1. hydroxylated monoclinic HfO2(-111), with 2.3 terminal OH, 2.3 bridging OH and 2.3 H2O per nm², Cl atom (bonded to Hf; accepting 2 H bonds from O) of intact adsorbed HfCl4, coverage 0.76 per nm²: r2SCAN ΔSCF on r2SCAN+rVV10 geometries (remark: not checked against measurements; a bond of the surface opens) Cl 2p3/2 XPS chemical shift referenced to the Cl atom bonded to Hf in the free HfCl4 molecule -2.53 eV, Cl 2p3/2 BE shift, initial-state part (reference: Cl bonded to Hf in gas-phase HfCl4) -1.31 eV, final-state relaxation contribution to the Cl 2p3/2 chemical shift from chlorine bonded to hafnium in the free HfCl4 molecule -1.22 eV